Computed values

- monoclinic Ti4Ir2Pt3 in C2/m, monoclinic, 193Ir Mössbauer spectrum: r2SCAN meta-GGA isomer shift at Ir nuclei with respect to a metallic Ir absorber 1.02 mm/s
- Ba4SnP4 in P42/nmc: r2SCAN+rVV10 mh (∥ ab) 0.85 m0, hole eff. mass (c direction) 3.9 m0
- cementite (Fe3C): r2SCAN meta-GGA ⟨V_Bader⟩(Fe) 9.9 Å3, ⟨V_Bader⟩(C) 8.8 Å3
- cubic La4AgGa12 in Im-3m, cubic: r2SCAN meta-GGA average partial charge on lanthanum by Bader partitioning 1.34 e, average partial charge on silver by Bader partitioning -0.44 e, average partial charge on gallium by Bader partitioning -0.41 e
- orthorhombic CrMn5 in Cmmm, orthorhombic: r2SCAN meta-GGA mean atomic spin moment of chromium including its induced spin density 3.43 Bohr magnetons
- Ba2CeAg2Se5 in C2/m: r2SCAN+rVV10 me*[010] 6.3 m0
- monoclinic FeN2F2 in C2/m, monoclinic: r2SCAN+rVV10 ratio of bulk to shear moduli (K/G) 2.56, longitudinal speed of sound 3.58 km/s, speed of sound (transverse waves) 1.82 km/s, average sound velocity 2.04 km/s, ΘD 251 K, κL,min 0.69 W m⁻¹ K⁻¹
- AcCrO4Br in C2/m: r2SCAN meta-GGA Br 4p orbital occupancy per atom 5.3, bromine 4p band centre (filled states only, valence band top at zero) -1.14 eV, O 2p orbital occupancy per atom 4.6, oxygen 2p band centre (filled states only, valence band top at zero) -3.70 eV